{"formula": "4H-SiC", "sg": "P63mc", "case": "B on C's site next to Be on Si's site, 4H polytype, charge 0, spin 1/2, on the hexagonal site of Si and the quasi-cubic site of C, about Cs symmetry, nucleus: C with 4 Si at 1.89 to 1.90 Å, 2.95 Å from the atom with the most spin, mean of 2 alike", "xc": "DD-PBE0 on HSE06 geometries", "remark": "this charge is never the stable one; probably depends on the cell's size", "isotropic HFCC for ¹³C [MHz]": 3.29, "¹³C anisotropic hyperfine parameter b (A∥ = a + 2b) [MHz]": 3.47, "Voronoi spin population of the atom [electrons]": 0.030}